r2SCAN meta-GGA gives LaPtGa4 [Cmcm, No. 63] a La 5d orbital occupancy per atom of 2.3, a mean energy of the filled lanthanum 5d states measured from the Fermi level of -2.88 eV, a La 4f orbital occupancy per atom of 0.2, a mean energy of the filled lanthanum 4f states measured from the Fermi level of -1.63 eV, a Pt 5d orbital occupancy per atom of 8.9 and a mean energy of the filled platinum 5d states measured from the Fermi level of -4.18 eV.
r2SCAN meta-GGA gives Ca4(CN2)N2 [Pnma] a C 2p orbital occupancy per atom of 2.0, a C 2p-band center vs. VBM (occupied states) of -6.62 eV, a N 2p orbital occupancy per atom of 4.5 and a N 2p-band center vs. VBM (occupied states) of -2.26 eV.
r2SCAN+U predicts that Sr2CrMoO6 [C2/m, No. 12] has a Cr 3d orbital occupancy per atom of 4.1, a Cr 3d-band center vs. VBM (occupied states) of -3.59 eV, a Mo 4d orbital occupancy per atom of 3.6, a Mo 4d-band center vs. VBM (occupied states) of -5.55 eV, an O 2p orbital occupancy per atom of 5.1 and an O 2p-band center vs. VBM (occupied states) of -4.33 eV.
r2SCAN+rVV10 gives C20H22CdN8O6 [P-1] a Cd 4d orbital occupancy per atom of 9.9, a Cd 4d-band center vs. VBM (occupied states) of -6.87 eV, a C 2p orbital occupancy per atom of 2.7, a C 2p-band center vs. VBM (occupied states) of -5.15 eV, an O 2p orbital occupancy per atom of 4.5 and an O 2p-band center vs. VBM (occupied states) of -3.56 eV.
r2SCAN+rVV10 predicts that RbB5O6(OH)4·2H2O [Aea2, No. 41] has a Rb 4p orbital occupancy per atom of 6.0, a Rb 4p-band center vs. VBM (occupied states) of -7.37 eV, a H 1s orbital occupancy per atom of 0.4, a H 1s-band center vs. VBM (occupied states) of -6.02 eV, a B 2p orbital occupancy per atom of 1.1 and a B 2p-band center vs. VBM (occupied states) of -4.45 eV.
r2SCAN+U predicts that NpBr3 [P63/m] has a Np 6d orbital occupancy per atom of 1.7, a Np 5f orbital occupancy per atom of 4.2, a Np 5f-band center vs. VBM (occupied states) of -0.39 eV, a Br 4p orbital occupancy per atom of 5.3 and a Br 4p-band center vs. VBM (occupied states) of -2.39 eV.
r2SCAN meta-GGA gives Ag2MoO5 [C2/c] an Ag 4d orbital occupancy per atom of 9.4, an Ag 4d-band center vs. VBM (occupied states) of -3.39 eV, a Mo 4d orbital occupancy per atom of 3.5, a Mo 4d-band center vs. VBM (occupied states) of -5.06 eV, an O 2p orbital occupancy per atom of 4.8 and an O 2p-band center vs. VBM (occupied states) of -3.61 eV.
r2SCAN meta-GGA predicts that Mg4Ag3Ga2 [C2/m, No. 12] has an Ag 4d orbital occupancy per atom of 9.8, a mean energy of the filled silver 4d states measured from the Fermi level of -5.41 eV, a Ga 4s orbital occupancy per atom of 1.6, a mean energy of the filled gallium 4s states measured from the Fermi level of -6.32 eV, a Ga 4p orbital occupancy per atom of 3.4 and a mean energy of the filled gallium 4p states measured from the Fermi level of -2.81 eV.
r2SCAN meta-GGA gives Ir3Si4 [Pnma, No. 62] an Ir 5d orbital occupancy per atom of 8.1, a mean energy of the filled iridium 5d states measured from the Fermi level of -4.08 eV, a Si 3p orbital occupancy per atom of 2.7 and a mean energy of the filled silicon 3p states measured from the Fermi level of -5.25 eV.
r2SCAN meta-GGA predicts that Hf3Zr2In [Cmmm] has an In 5p orbital occupancy per atom of 2.5 and a mean energy of the filled indium 5p states measured from the Fermi level of -2.49 eV.
r2SCAN+rVV10 gives C20H22N2NiO10S2 [P-1, No. 2] a N 2p orbital occupancy per atom of 3.6, a N 2p-band center vs. VBM (occupied states) of -5.14 eV, a H 1s orbital occupancy per atom of 0.6, a H 1s-band center vs. VBM (occupied states) of -6.71 eV, a Ni 3d orbital occupancy per atom of 8.3 and a Ni 3d-band center vs. VBM (occupied states) of -1.47 eV.
r2SCAN+rVV10 gives CHKN4O [P21/c, No. 14] a K 3p orbital occupancy per atom of 6.0, a K 3p-band center vs. VBM (occupied states) of -11.90 eV, a C 2p orbital occupancy per atom of 1.9, a C 2p-band center vs. VBM (occupied states) of -6.48 eV, an O 2p orbital occupancy per atom of 4.8 and an O 2p-band center vs. VBM (occupied states) of -3.03 eV.
r2SCAN meta-GGA predicts that CuAl [Pm-3m] has a Cu 3d orbital occupancy per atom of 9.7, a mean energy of the filled copper 3d states measured from the Fermi level of -4.70 eV, an Al 3p orbital occupancy per atom of 2.5 and a mean energy of the filled aluminum 3p states measured from the Fermi level of -5.05 eV.
r2SCAN meta-GGA gives V2RuGa [F-43m, No. 216] a Ga 4p orbital occupancy per atom of 2.6 and a mean energy of the filled gallium 4p states measured from the Fermi level of -3.43 eV.
r2SCAN meta-GGA gives Ta2Ni9Ga [P4/mmm, No. 123] a Ta 5d orbital occupancy per atom of 4.1, a mean energy of the filled tantalum 5d states measured from the Fermi level of -4.22 eV, a Ni 3d orbital occupancy per atom of 8.8, a mean energy of the filled nickel 3d states measured from the Fermi level of -2.76 eV, a Ga 4s orbital occupancy per atom of 1.3 and a mean energy of the filled gallium 4s states measured from the Fermi level of -7.92 eV.
r2SCAN+rVV10 predicts that KTaI3Cl3 [R3m] has a K 3p orbital occupancy per atom of 6.0, a K 3p-band center vs. VBM (occupied states) of -13.51 eV, a Ta 5d orbital occupancy per atom of 3.4, an I 5p orbital occupancy per atom of 5.3, an I 5p-band center vs. VBM (occupied states) of -1.55 eV and a Cl 3p orbital occupancy per atom of 5.4.
r2SCAN meta-GGA predicts that SrBeAs2 [Fmm2, No. 42] has an As 4s orbital occupancy per atom of 1.6, a mean energy of the filled arsenic 4s states measured from the Fermi level of -11.03 eV, an As 4p orbital occupancy per atom of 3.9 and a mean energy of the filled arsenic 4p states measured from the Fermi level of -3.24 eV.
r2SCAN meta-GGA predicts that Y2Rh5AgB2 [P4/mbm] has a B 2p orbital occupancy per atom of 2.4 and a mean energy of the filled boron 2p states measured from the Fermi level of -4.08 eV.
r2SCAN meta-GGA predicts that Fr3Am(PO4)2 [P-3m1, No. 164] has an O 2p orbital occupancy per atom of 5.0 and an O 2p-band center vs. VBM (occupied states) of -3.88 eV.
r2SCAN+rVV10 gives C6H6Br2Cl2CuN4 [C2/c, No. 15] a Cu 3d orbital occupancy per atom of 9.4, a Cu 3d-band center vs. VBM (occupied states) of -2.23 eV, a C 2p orbital occupancy per atom of 2.6, a C 2p-band center vs. VBM (occupied states) of -5.29 eV, a N 2p orbital occupancy per atom of 3.7 and a N 2p-band center vs. VBM (occupied states) of -5.99 eV.
r2SCAN meta-GGA gives AgRhF5 [C2/c, No. 15] an Ag 4d orbital occupancy per atom of 9.7, an Ag 4d-band center vs. VBM (occupied states) of -1.18 eV, a Rh 4d orbital occupancy per atom of 6.7, a Rh 4d-band center vs. VBM (occupied states) of -3.28 eV, a F 2p orbital occupancy per atom of 5.5 and a F 2p-band center vs. VBM (occupied states) of -4.33 eV.
r2SCAN meta-GGA gives MgHfIrGa [F-43m] a Ga 4p orbital occupancy per atom of 2.7 and a mean energy of the filled gallium 4p states measured from the Fermi level of -3.37 eV.
r2SCAN meta-GGA gives Hf4Sn2CN [P-3m1, No. 164] a Hf 5d orbital occupancy per atom of 2.9, a mean energy of the filled hafnium 5d states measured from the Fermi level of -3.31 eV, a Sn 5s orbital occupancy per atom of 1.4, a mean energy of the filled tin 5s states measured from the Fermi level of -8.07 eV, a Sn 5p orbital occupancy per atom of 2.7 and a mean energy of the filled tin 5p states measured from the Fermi level of -3.65 eV.
r2SCAN+U gives BaTb2Mn2O7 [C2/m] an O 2p orbital occupancy per atom of 5.0 and a mean energy of the filled oxygen 2p states measured from the Fermi level of -3.93 eV.
r2SCAN+rVV10 predicts that BaAg2BiP [P4/nmm, No. 129] has a Ba 5p orbital occupancy per atom of 6.0, a mean energy of the filled barium 5p states measured from the Fermi level of -13.71 eV, an Ag 4d orbital occupancy per atom of 9.8, a mean energy of the filled silver 4d states measured from the Fermi level of -4.88 eV, a Bi 6s orbital occupancy per atom of 1.9 and a mean energy of the filled bismuth 6s states measured from the Fermi level of -11.02 eV.
r2SCAN+rVV10 gives CsCl-type barium sulphide a Ba 5p orbital occupancy per atom of 6.0, a Ba 5p-band center vs. VBM (occupied states) of -12.48 eV, a S 3p orbital occupancy per atom of 5.5 and a S 3p-band center vs. VBM (occupied states) of -1.27 eV.
r2SCAN meta-GGA predicts that Ba2CaB18 [P4/mmm] has a Ba 5p orbital occupancy per atom of 5.9, a mean energy of the filled barium 5p states measured from the Fermi level of -12.31 eV, a B 2p orbital occupancy per atom of 2.5 and a mean energy of the filled boron 2p states measured from the Fermi level of -4.20 eV.
r2SCAN meta-GGA predicts that YFe6Sn6 [P6/mmm, No. 191] has a Sn 5p orbital occupancy per atom of 2.9 and a mean energy of the filled tin 5p states measured from the Fermi level of -3.79 eV.
r2SCAN meta-GGA gives Ra3ZnNb2O9 [P-3m1, No. 164] a Zn 3d orbital occupancy per atom of 10, a Zn 3d-band center vs. VBM (occupied states) of -4.46 eV, a Nb 4d orbital occupancy per atom of 2.6, a Nb 4d-band center vs. VBM (occupied states) of -3.10 eV, an O 2p orbital occupancy per atom of 5.1 and an O 2p-band center vs. VBM (occupied states) of -1.74 eV.
r2SCAN meta-GGA predicts that Ti4SnSbN2 [P-6m2, No. 187] has a Sb 5s orbital occupancy per atom of 1.6, a mean energy of the filled antimony 5s states measured from the Fermi level of -10.23 eV, a Sb 5p orbital occupancy per atom of 3.5, a mean energy of the filled antimony 5p states measured from the Fermi level of -3.92 eV, a N 2p orbital occupancy per atom of 4.1 and a mean energy of the filled nitrogen 2p states measured from the Fermi level of -5.48 eV.
r2SCAN meta-GGA predicts that La3Ag3Ga8 [Immm] has a La 5d orbital occupancy per atom of 2.2, a mean energy of the filled lanthanum 5d states measured from the Fermi level of -2.68 eV, a La 4f orbital occupancy per atom of 0.2, a mean energy of the filled lanthanum 4f states measured from the Fermi level of -1.82 eV, an Ag 4d orbital occupancy per atom of 9.7 and a mean energy of the filled silver 4d states measured from the Fermi level of -5.16 eV.
r2SCAN meta-GGA gives Sc2WAl3 [P63/mmc, No. 194] a Sc 3d orbital occupancy per atom of 1.7, a mean energy of the filled scandium 3d states measured from the Fermi level of -1.52 eV, a W 5d orbital occupancy per atom of 5.4, a mean energy of the filled tungsten 5d states measured from the Fermi level of -1.44 eV, an Al 3p orbital occupancy per atom of 2.4 and a mean energy of the filled aluminum 3p states measured from the Fermi level of -3.00 eV.